DFT results

the relaxation of a second structure type (r2SCAN) run on KSrSb in F-43m finished: calculated functional's gap in the ZrBeSi-type form = 0.95 eV